{"compound": "reaction cyclo[CH2CH2CH2CH2CH2CH]* → cyclo[CH2CH2CH2CH2CHCH]* + H* on Si-terminated hexagonal MoSi2(10-11)", "method": "harmonic transition-state theory on optB88-vdW//rev-vdW-DF2", "remark": "the same calculation in rev-vdW-DF2 missed its lab check on barriers", "log10 of the forward rate constant in s⁻¹ (200 °C)": -1.0, "log10 of the forward rate constant in s⁻¹ (300 °C)": 1.5, "log10 of the forward rate constant in s⁻¹ (400 °C)": 3.3, "log10 of the backward rate constant in s⁻¹ (300 °C, per site at unit coverages)": 0.4}
{"compound": "reaction O2* → 2 O* on Ru(0001) precovered with 1.3 chd per nm²", "system": "1.59 nm² cell, chd: 1,3-cyclohexadiene", "method": "harmonic transition-state theory on optB88-vdW//rev-vdW-DF2", "remark": "the same calculation in rev-vdW-DF2 missed its lab check on clean surfaces' barriers; an adsorbed state may be short-lived; the search may have missed a lower arrangement of the layer; the saddle is mainly another motion than the bond's breaking", "log10 of the forward rate constant in s⁻¹ (200 °C)": 12.6, "log10 of the forward rate constant in s⁻¹ (300 °C)": 12.6, "log10 of the forward rate constant in s⁻¹ (400 °C)": 12.6}
{"compound": "reaction Co(iPr-dad)* → Co(CH3CH(CH3)NCHCNCH(CH3)CH3)* + H* on Co/Si-terminated CoSi(100)", "system": "iPr-dad: 1,4-diisopropyl-1,4-diazabutadiene", "method": "harmonic transition-state theory on rev-vdW-DF2", "remark": "this method missed its lab check on barriers; the program warned about an electronic state", "log10 of the forward rate constant in s⁻¹ (200 °C)": 8.5, "log10 of the forward rate constant in s⁻¹ (300 °C)": 9.5, "log10 of the forward rate constant in s⁻¹ (400 °C)": 10.2, "log10 of the backward rate constant in s⁻¹ (300 °C, per site at unit coverages)": 8.2}
{"compound": "surface reaction CCO_ads → C2_ads + O_ads on single-crystal Rh(211)", "method": "harmonic transition-state theory on RPBE//rev-vdW-DF2", "log10 of the forward rate constant in s⁻¹ (200 °C)": -10.4, "log10 of the forward rate constant in s⁻¹ (300 °C)": -6.5, "log10 of the forward rate constant in s⁻¹ (400 °C)": -3.7, "log10 of the backward rate constant in s⁻¹ (300 °C, per site at unit coverages)": -4.1}
{"compound": "elementary step CHOH* + * → CH* + OH* on Mo(321)", "method": "harmonic transition-state theory on rev-vdW-DF2", "remark": "this method missed its lab check on barriers", "log10 of the forward rate constant in s⁻¹ (200 °C)": 11.1, "log10 of the forward rate constant in s⁻¹ (300 °C)": 11.5, "log10 of the forward rate constant in s⁻¹ (400 °C)": 11.8, "log10 of the backward rate constant in s⁻¹ (300 °C, per site at unit coverages)": -9.8}
{"compound": "elementary step CH3NC(CH3)NC* + O* → CH2NC(CH3)NC* + OH* on Ni(111)", "method": "harmonic transition-state theory on r²SCAN+rVV10//rev-vdW-DF2", "remark": "the same calculation in rev-vdW-DF2 missed its lab check on barriers", "log10 of the forward rate constant in s⁻¹ (200 °C, per site at unit coverages)": 1.8, "log10 of the forward rate constant in s⁻¹ (300 °C, per site at unit coverages)": 3.6, "log10 of the forward rate constant in s⁻¹ (400 °C, per site at unit coverages)": 4.9, "log10 of the backward rate constant in s⁻¹ (300 °C, per site at unit coverages)": 5.2}
{"compound": "elementary step AlCl2I* → AlClI* + Cl* at the Al/Sc-terminated (111) surface of Al3Sc", "method": "harmonic transition-state theory on rev-vdW-DF2", "remark": "this method missed its lab check on barriers", "log10 of the forward rate constant in s⁻¹ (200 °C)": 9.6, "log10 of the forward rate constant in s⁻¹ (300 °C)": 10.2, "log10 of the forward rate constant in s⁻¹ (400 °C)": 10.6, "log10 of the backward rate constant in s⁻¹ (300 °C, per site at unit coverages)": 10.1, "log10 of the reaction probability per collision from the gas (300 °C)": 0.0}
{"compound": "the reaction CH3OH* → CH3O* + H* on Co/Si-terminated CoSi2(110)", "method": "harmonic transition-state theory on rev-vdW-DF2", "remark": "this method missed its lab check on barriers", "log10 of the forward rate constant in s⁻¹ (200 °C)": 9.8, "log10 of the forward rate constant in s⁻¹ (300 °C)": 10.3, "log10 of the forward rate constant in s⁻¹ (400 °C)": 10.7, "log10 of the backward rate constant in s⁻¹ (300 °C, per site at unit coverages)": 1.3, "log10 of the reaction probability per collision from the gas (300 °C)": -0.7}
{"compound": "CH3CH* → CH3* + CH* on the Si-terminated C49-TiSi2(021) surface (a < c < b)", "method": "harmonic transition-state theory on rev-vdW-DF2", "remark": "this method missed its lab check on barriers", "log10 of the forward rate constant in s⁻¹ (200 °C)": -4.5, "log10 of the forward rate constant in s⁻¹ (300 °C)": -1.3, "log10 of the forward rate constant in s⁻¹ (400 °C)": 0.9, "log10 of the backward rate constant in s⁻¹ (300 °C, per site at unit coverages)": -9.5}
{"compound": "surface reaction CH3_ads → CH2_ads + H_ads on IrAl(110), Al/Ir termination", "method": "harmonic transition-state theory on r²SCAN+rVV10//rev-vdW-DF2", "remark": "the same calculation in rev-vdW-DF2 missed its lab check on barriers", "log10 of the forward rate constant in s⁻¹ (200 °C)": 9.1, "log10 of the forward rate constant in s⁻¹ (300 °C)": 9.6, "log10 of the forward rate constant in s⁻¹ (400 °C)": 10.0, "log10 of the backward rate constant in s⁻¹ (300 °C, per site at unit coverages)": 7.8}
{"compound": "the reaction SiClF2* → SiF2* + Cl* on Ni/Si-terminated NiSi(010) (axes b < a < c)", "method": "harmonic transition-state theory on RPBE//rev-vdW-DF2", "log10 of the forward rate constant in s⁻¹ (200 °C)": 10.8, "log10 of the forward rate constant in s⁻¹ (300 °C)": 11.2, "log10 of the forward rate constant in s⁻¹ (400 °C)": 11.4, "log10 of the backward rate constant in s⁻¹ (300 °C, per site at unit coverages)": 7.2}
{"compound": "scission of surface-bound AlH(CH3) into surface-bound AlH and CH3 on the Al/Rh termination of RhAl(110)", "method": "harmonic transition-state theory on rev-vdW-DF2", "remark": "this method missed its lab check on barriers; a bond is so stretched that an adsorbate may be little more than its pieces; the barrier may be far too high, as the path may not begin at the reactant's lowest pose", "log10 of the forward rate constant in s⁻¹ (200 °C)": -2.0, "log10 of the forward rate constant in s⁻¹ (300 °C)": 0.4, "log10 of the forward rate constant in s⁻¹ (400 °C)": 2.2}
{"compound": "AlH3F(ads) → AlH3(ads) + F(ads) on Al-terminated γ-TiAl(110)", "method": "harmonic transition-state theory on r²SCAN+rVV10//rev-vdW-DF2", "remark": "the same calculation in rev-vdW-DF2 missed its lab check on barriers; a bond is so stretched that an adsorbate may be little more than its pieces; the barrier may be far too high, as the path may not begin at the reactant's lowest pose; the slab's lower magnetic state isn't used", "log10 of the forward rate constant in s⁻¹ (200 °C)": 0.9, "log10 of the forward rate constant in s⁻¹ (300 °C)": 3.0, "log10 of the forward rate constant in s⁻¹ (400 °C)": 4.5}
{"compound": "the reaction CCHCHC* → CHCHC* + C* on Ir(111)", "method": "harmonic transition-state theory on RPBE//rev-vdW-DF2", "log10 of the forward rate constant in s⁻¹ (200 °C)": -4.3, "log10 of the forward rate constant in s⁻¹ (300 °C)": -1.2, "log10 of the forward rate constant in s⁻¹ (400 °C)": 0.9, "log10 of the backward rate constant in s⁻¹ (300 °C, per site at unit coverages)": 3.3}
{"compound": "the reaction SiF3N(CH3)2* → N(CH3)2* + SiF3* on Si-terminated NbSi2(10-12)", "method": "harmonic transition-state theory on rev-vdW-DF2", "remark": "this method missed its lab check on barriers; DFT didn't follow the whole path", "log10 of the forward rate constant in s⁻¹ (200 °C)": 5.7, "log10 of the forward rate constant in s⁻¹ (300 °C)": 6.7, "log10 of the forward rate constant in s⁻¹ (400 °C)": 7.4, "log10 of the backward rate constant in s⁻¹ (300 °C, per site at unit coverages)": 0.7, "log10 of the reaction probability per collision from the gas (300 °C)": -6.1}
{"compound": "reaction Al(CH3CH(CH2)CH3)(iPr-amd)* → Al(CH3CH(CH2)CH3)* + iPr-amd* on Al/Co-terminated CoAl(110)", "system": "iPr-amd: N,N'-diisopropylacetamidinate", "method": "harmonic transition-state theory on r²SCAN+rVV10//rev-vdW-DF2", "remark": "the same calculation in rev-vdW-DF2 missed its lab check on barriers; the slab's lower magnetic state isn't used", "log10 of the forward rate constant in s⁻¹ (200 °C)": 7.3, "log10 of the forward rate constant in s⁻¹ (300 °C)": 8.3, "log10 of the forward rate constant in s⁻¹ (400 °C)": 8.9, "log10 of the backward rate constant in s⁻¹ (300 °C, per site at unit coverages)": 7.5}